{"compound": "Mg2Zn3S2Te3", "space_group": "R3m, No. 160", "method": "PBEsol", "min. optical phonon freq. at Γ (imag. as negative) [cm⁻¹]": 24.24}